DFT results

[HSE06] a-ZrO2-coated a-Al2O3, Zr atom (bonded to 6 O at 2.01 to 2.18 Å; 2.7 Å from the defect's centre; 3.0 Å into the amorphous ZrO2 from the interface) at interstitial H (charge +1; 4.1 Å into the amorphous ZrO2 from the interface) in a stack (remark: one small model of the interface): q_Zr (IAO, ground state) = 1.60 e